First-principles data

NaLi2AcP2 in P-3m1 by WC => calculated band gap Eg 0.8 eV
Ba₈Sn₃GeP₈ in P1 by HSE06 => calculated band gap Eg 0.9 eV
MgCdSi₂As₄ in Fmm2 by GW (G₀W₀@HSE06) => calculated band gap Eg 0.9 eV
Nb8Re in I4/mmm by rMS-RPBEl => calculated band gap Eg 0.0 eV
PtRhNiAl3 in P4mm, +2.4% uniaxial strain along [110], other dimensions held by r2SCAN+rVV10 => calculated band gap Eg 0.0 eV
Ti₃Te₄ in P6₃/m, in the Sb₃Te₄ lattice by LDA => calculated band gap Eg 0.0 eV
C₁₀H₆P₄O₄ in Fmmm by HSE06+D3(BJ) => calculated band gap Eg 0.7 eV
EuFCl in P4/nmm, -1% strain applied along the [001] axis by TASK => calculated band gap Eg 1.3 eV
AlPGeS in P3m1 by DD-RSH-CAM => calculated band gap Eg 1.8 eV
SiCl₃ in R-3, at p = 1 GPa by rev-vdW-DF2 => calculated band gap Eg 4.9 eV
ZrPd6Ga in Amm2, +1.5% biaxial strain in the (001) plane by r2SCAN => calculated band gap Eg 0.0 eV
TaNi2B4 in Immm, at 1.5 GPa by HSE06 => calculated band gap Eg 0.0 eV